First-principles data

Q: What does r2SCAN+rVV10 give for C12H8CdN8S2 (P-1)?
A: The single-crystal elastic constant C24 is -10.3 GPa, the single-crystal elastic constant C25 is -10.9 GPa, the single-crystal elastic constant C26 is 11.3 GPa, the single-crystal elastic constant C34 is -7.7 GPa, the single-crystal elastic constant C35 is -4.9 GPa and the single-crystal elastic constant C36 is 4.6 GPa.

Task: estimate the r2SCAN result for Mn3FeTe6 (R3).
Answer: single-crystal elastic constant C15 0.3 GPa

Task: estimate the r2SCAN+rVV10 result for Rb2LiVS4 (Fddd).
Answer: single-crystal elastic constant C11 49.7 GPa, single-crystal elastic constant C12 9.8 GPa, single-crystal elastic constant C13 8.3 GPa, single-crystal elastic constant C22 26.6 GPa, single-crystal elastic constant C23 12.5 GPa and single-crystal elastic constant C33 32.6 GPa

Task: estimate the r2SCAN result for Nb3AlC (Cmcm).
Answer: single-crystal elastic constant C44 100 GPa, single-crystal elastic constant C55 118 GPa and single-crystal elastic constant C66 154 GPa

Task: estimate the r2SCAN+rVV10 result for C20H14CdO10 (P-1).
Answer: single-crystal elastic constant C45 5.4 GPa, single-crystal elastic constant C46 -1.7 GPa and single-crystal elastic constant C56 -3.9 GPa

Q: What does r2SCAN+U+rVV10 give for C14H26Mo2N3NaO17 (P1)?
A: The single-crystal elastic constant C45 is -0.9 GPa, the single-crystal elastic constant C46 is 1.7 GPa and the single-crystal elastic constant C56 is 0.1 GPa.

Task: estimate the r2SCAN+rVV10 result for NaP15 (P-1).
Answer: single-crystal elastic constant C44 8.3 GPa, single-crystal elastic constant C55 9.6 GPa, single-crystal elastic constant C66 33.7 GPa, single-crystal elastic constant C14 -2.6 GPa, single-crystal elastic constant C15 -6.3 GPa and single-crystal elastic constant C16 13.6 GPa

Q: What does r2SCAN+U give for AgCo(SO4)2 (P-1)?
A: The single-crystal elastic constant C45 is -1.5 GPa, the single-crystal elastic constant C46 is 3.4 GPa and the single-crystal elastic constant C56 is 2.6 GPa.

Task: estimate the r2SCAN result for Sr2AuAl3 (Fmmm).
Answer: single-crystal elastic constant C44 34.6 GPa, single-crystal elastic constant C55 28.8 GPa and single-crystal elastic constant C66 26.2 GPa

Q: What does r2SCAN give for Sr2Ir4GaSn3 (P-4m2)?
A: The single-crystal elastic constant C11 is 164 GPa, the single-crystal elastic constant C12 is 80.3 GPa, the single-crystal elastic constant C13 is 101 GPa, the single-crystal elastic constant C33 is 169 GPa, the single-crystal elastic constant C44 is 37.4 GPa and the single-crystal elastic constant C66 is 42.3 GPa.

Q: What does r2SCAN give for V2Rh9Pt (P4/mmm)?
A: The single-crystal elastic constant C11 is 420 GPa, the single-crystal elastic constant C12 is 213 GPa, the single-crystal elastic constant C13 is 198 GPa, the single-crystal elastic constant C33 is 431 GPa, the single-crystal elastic constant C44 is 181 GPa and the single-crystal elastic constant C66 is 209 GPa.

Q: What does r2SCAN+rVV10 give for Sc3CF3 (R-3)?
A: The single-crystal elastic constant C11 is 212 GPa, the single-crystal elastic constant C12 is 76.7 GPa, the single-crystal elastic constant C13 is 75.9 GPa, the single-crystal elastic constant C33 is 58.1 GPa, the single-crystal elastic constant C44 is 68.1 GPa and the single-crystal elastic constant C14 is -2.8 GPa.

Task: estimate the r2SCAN result for K2Ru(NO)(NO2)2Cl3 (P21/m).
Answer: single-crystal elastic constant C46 -4.9 GPa

Task: estimate the r2SCAN result for La2Rh5Cu5 (Pmmm).
Answer: single-crystal elastic constant C44 50.7 GPa, single-crystal elastic constant C55 49.7 GPa and single-crystal elastic constant C66 67.3 GPa

Q: What does r2SCAN give for fluorite-type LaH2 (Fm-3m)?
A: The single-crystal elastic constant C11 is 94.2 GPa, the single-crystal elastic constant C12 is 49.1 GPa and the single-crystal elastic constant C44 is 51.4 GPa.

Q: What does r2SCAN give for La3Pd4Al7 (C2/m)?
A: The single-crystal elastic constant C44 is 51.5 GPa, the single-crystal elastic constant C55 is 26.8 GPa, the single-crystal elastic constant C66 is 30.2 GPa, the single-crystal elastic constant C15 is -3.4 GPa, the single-crystal elastic constant C25 is -6.1 GPa and the single-crystal elastic constant C35 is 5.2 GPa.

Task: estimate the r2SCAN result for LaRhIrSi2 (I-4m2).
Answer: single-crystal elastic constant C11 286 GPa, single-crystal elastic constant C12 123 GPa, single-crystal elastic constant C13 87.7 GPa, single-crystal elastic constant C33 172 GPa, single-crystal elastic constant C44 109 GPa and single-crystal elastic constant C66 136 GPa

Q: What does r2SCAN give for TlFe2S2 (Cmcm)?
A: The single-crystal elastic constant C11 is 95.1 GPa, the single-crystal elastic constant C12 is 30.6 GPa, the single-crystal elastic constant C13 is 25.4 GPa, the single-crystal elastic constant C22 is 60.1 GPa, the single-crystal elastic constant C23 is 31.6 GPa and the single-crystal elastic constant C33 is 102 GPa.

Q: What does r2SCAN+rVV10 give for Cs2YbCl4 (I4/mmm)?
A: The single-crystal elastic constant C11 is 53.4 GPa, the single-crystal elastic constant C12 is 6.4 GPa, the single-crystal elastic constant C13 is 9.5 GPa, the single-crystal elastic constant C33 is 44.3 GPa, the single-crystal elastic constant C44 is 3.9 GPa and the single-crystal elastic constant C66 is 9.0 GPa.

Task: estimate the r2SCAN result for keithconnite (Pd20Te7).
Answer: single-crystal elastic constant C11 155 GPa, single-crystal elastic constant C12 106 GPa, single-crystal elastic constant C13 109 GPa, single-crystal elastic constant C33 158 GPa, single-crystal elastic constant C44 22.5 GPa and single-crystal elastic constant C14 4.5 GPa

Task: estimate the r2SCAN result for Mg5Ru (C2/m).
Answer: single-crystal elastic constant C11 82.9 GPa, single-crystal elastic constant C12 46.1 GPa, single-crystal elastic constant C13 23.0 GPa, single-crystal elastic constant C22 101 GPa, single-crystal elastic constant C23 45.9 GPa and single-crystal elastic constant C33 78.4 GPa

Task: estimate the r2SCAN result for CsCuZrS3 (Cmcm).
Answer: single-crystal elastic constant C11 113 GPa, single-crystal elastic constant C12 18.4 GPa, single-crystal elastic constant C13 15.9 GPa, single-crystal elastic constant C22 57.7 GPa, single-crystal elastic constant C23 19.1 GPa and single-crystal elastic constant C33 138 GPa

Task: estimate the r2SCAN result for Mo5As4 (I4/m).
Answer: single-crystal elastic constant C11 264 GPa, single-crystal elastic constant C12 138 GPa, single-crystal elastic constant C13 96.8 GPa, single-crystal elastic constant C33 266 GPa, single-crystal elastic constant C44 104 GPa and single-crystal elastic constant C66 114 GPa

Q: What does r2SCAN+rVV10 give for molybdenyl nitrate (MoO2(NO3)2) (P21/c)?
A: The single-crystal elastic constant C44 is 3.1 GPa, the single-crystal elastic constant C55 is 8.8 GPa, the single-crystal elastic constant C66 is 5.5 GPa, the single-crystal elastic constant C15 is 0.6 GPa, the single-crystal elastic constant C25 is -3.8 GPa and the single-crystal elastic constant C35 is -6.0 GPa.

Q: What does r2SCAN+rVV10 give for C14H18Cl2N2O2 (P-1)?
A: The single-crystal elastic constant C45 is -2.9 GPa, the single-crystal elastic constant C46 is 3.8 GPa and the single-crystal elastic constant C56 is -1.3 GPa.

Q: What does r2SCAN give for Sr2NiAuP2 (P-6m2)?
A: The single-crystal elastic constant C11 is 158 GPa, the single-crystal elastic constant C12 is 74.3 GPa, the single-crystal elastic constant C13 is 36.4 GPa, the single-crystal elastic constant C33 is 110 GPa and the single-crystal elastic constant C44 is 36.1 GPa.

Q: What does r2SCAN give for Y2Ir2Al3 (C2/m)?
A: The single-crystal elastic constant C46 is 1.5 GPa.

Task: estimate the r2SCAN result for LaAg4Si2 (Cmmm).
Answer: single-crystal elastic constant C11 149 GPa, single-crystal elastic constant C12 81.1 GPa, single-crystal elastic constant C13 58.7 GPa, single-crystal elastic constant C22 127 GPa, single-crystal elastic constant C23 83.9 GPa and single-crystal elastic constant C33 149 GPa

Q: What does r2SCAN+U give for CaZnMn3Si5O15 (P-1)?
A: The single-crystal elastic constant C44 is 60.3 GPa, the single-crystal elastic constant C55 is 50.1 GPa, the single-crystal elastic constant C66 is 44.0 GPa, the single-crystal elastic constant C14 is -1.7 GPa, the single-crystal elastic constant C15 is 1.1 GPa and the single-crystal elastic constant C16 is 4.9 GPa.

Q: What does r2SCAN+rVV10 give for protactinium pentachloride (PaCl5) (C2/c)?
A: The single-crystal elastic constant C46 is 1.2 GPa.

Task: estimate the r2SCAN result for CsNa2Li4B7O14 (P-1).
Answer: single-crystal elastic constant C11 132 GPa, single-crystal elastic constant C12 30.8 GPa, single-crystal elastic constant C13 43.1 GPa, single-crystal elastic constant C22 75.6 GPa, single-crystal elastic constant C23 42.9 GPa and single-crystal elastic constant C33 101 GPa

Task: estimate the r2SCAN+U result for lithium manganese phosphate (LiMnPO4) (Cmcm).
Answer: single-crystal elastic constant C11 217 GPa, single-crystal elastic constant C12 65.2 GPa, single-crystal elastic constant C13 73.6 GPa, single-crystal elastic constant C22 216 GPa, single-crystal elastic constant C23 73.3 GPa and single-crystal elastic constant C33 171 GPa